{"compound": "AlPd₂", "space_group": "P6₃/mmc", "system": "at the lattice parameters of Pd₂Pb", "method": "SCAN+rVV10", "density of states within about 0.2 eV of the Fermi level [states/eV per atom]": 0.372}
{"compound": "H₃Se₂", "space_group": "P1", "method": "B3LYP", "theoretical smallest direct gap [eV]": 4.411}
{"compound": "As₃Ga₄In₃Sb₄", "space_group": "R3m", "system": "(0001) plane strained biaxially by +2.4%", "method": "SG4", "volume [Å³ per atom]": 29.3}
{"compound": "Hf₂O₈SiTi", "space_group": "P2/m", "system": "at 6 gigapascals", "method": "optB88-vdW", "remark": "doubtful", "mean electron effective mass [electron masses]": 1.28}
{"compound": "Al₃Cu₂HfNiSc₂", "space_group": "Amm2", "system": "(001) plane strained biaxially by +3.6%", "method": "PBEsol", "volume [Å³ per atom]": 16.5}
{"compound": "Ag₂AlTi", "space_group": "Fm3̄m", "method": "LDA", "bulk modulus [GPa]": 143}
{"compound": "CdF₆Hf", "space_group": "R3̄", "method": "optB86b-vdW", "theoretical smallest direct gap [eV]": 6.130}
{"compound": "cubic CaZrO3", "space_group": "Pm-3m", "method": "GLLB-SC", "theoretical band gap [eV]": 6.51}
{"compound": "LaMoO4", "space_group": "I41/amd", "method": "HISS", "net magnetic moment [μB per atom]": 0.17}
{"compound": "FeHOSe", "space_group": "Pm", "system": "(010) plane strained biaxially by -3%", "method": "r2SCAN", "volume [Å³ per atom]": 13.3}
{"compound": "Ni₂P₂Zr", "space_group": "I4/mmm", "method": "MS-PBEl", "formation energy [eV per atom]": -0.85}
{"compound": "Ag₄MnSn", "space_group": "R3m", "method": "PBEsol", "net magnetic moment [μB per atom]": 0.00}